{"compound": "TaSi2", "space_group": "P6_222", "system": "Pt_Ta defect, rich conditions defined by equilibrium with the elemental solids or by vacancy formation energies falling to zero, other intermetallic or compound phases disregarded", "method": "optB86b-vdW on r2SCAN geometries", "remark": "not checked against measurements", "solution energy of Pt under Ta-rich conditions, relative to bulk Pt [eV]": 1.83, "solution energy of Pt under Si-rich conditions, relative to bulk Pt [eV]": 0.47}
{"compound": "Ni interstitial in hydrogenated amorphous silicon carbonitride (a-SiCN:H, 39 at.% H)", "system": "-1 charge state, Fermi level at the middle of the gap, averaged over supercells using the most stable site in each", "method": "r2SCAN+rVV10 on r2SCAN geometries", "remark": "not checked against measurements; the glass is a bond-switching model", "incorporation energy with respect to bulk Ni [eV]": 2.08, "solution energy relative to a free Ni atom [eV]": -2.76}
{"compound": "Rh", "space_group": "Fm-3m", "system": "vacancy-trapped hydrogen, hydrogen uptake from gaseous H2 at a site bordered by 3 Rh, counting the cost of creating the vacancy", "method": "DFT-r2SCAN", "remark": "not checked against measurements", "E_sol (no ZPE) [eV]": 1.59, "heat of solution with zero-point correction [eV]": 1.63}
{"compound": "TiAl3", "space_group": "I4/mmm", "system": "F_i defect, F incorporated from HF with loss of H2, at its preferred site coordinated to 2 Al and 1 Ti", "method": "PBEsol on rescaled r2SCAN geometries", "remark": "not checked against measurements", "E_sol (no ZPE) [eV]": 1.50, "solution energy including r2SCAN zero-point energy [eV]": 1.45}
{"compound": "one Mo atom inserted into an a-C:H network containing 36% hydrogen", "system": "+2 charge state, Fermi level at the middle of the gap, averaged over supercells using the most stable site in each", "method": "HSE06 on r2SCAN geometries", "remark": "not checked against measurements; the glass is a bond-switching model; charge or spin leaves the guest in some cells", "solution energy relative to a free Mo atom [eV]": 0.38}
{"compound": "organosilicate glass (SiCOH) with two methyl groups to three Si (modelled as Si27C18O45H54)", "system": "one CO2 molecule, at one cell's lowest site, centred 2.53 Å from the nearest atom of the undisturbed glass, closest contact O to H 2.45 Å", "method": "PBE0-D3(BJ) on r2SCAN+rVV10 geometries", "remark": "not checked against measurements; the glass is a bond-switching model", "energy of solution from the gas phase (negative if energetically favourable) [eV]": -0.30}
{"compound": "interstitial Si in amorphous Cu50Ta50", "system": "geometry-optimized from the largest cavities, site average", "method": "DFT-r2SCAN", "remark": "not checked against measurements; a learned potential made the glass", "incorporation energy with respect to bulk Si [eV]": -0.70}
{"compound": "single interstitial Co atom in a-SiOCN:H with 11% H", "system": "-1 charge state, Fermi level at the middle of the gap, averaged over supercells using the most stable site in each", "method": "HSE06 on r2SCAN geometries", "remark": "not checked against measurements; the glass is a bond-switching model; this method may prefer other sites", "solution energy relative to a free Co atom [eV]": -0.61}